{"formula": "Au5Ru4", "sg": "I4/mmm", "xc": "r2SCAN", "formation energy from the elements [eV per atom]": 0.32}